[PET-OMAD-S (machine-learned potential)] Li3PS4 (space group I-42m), at 2.5 GPa: lowest optical phonon at the zone centre (negative if imaginary) = 88.21 cm⁻¹